DFT results

Formula	Symmetry	Functional	Result
Rb5Ti4O6F9	P63/mmc	HSE06	calculated band gap 4.5 eV
monoclinic Pm2O3	-	r2SCAN	ΔE_f -3.7 eV atom⁻¹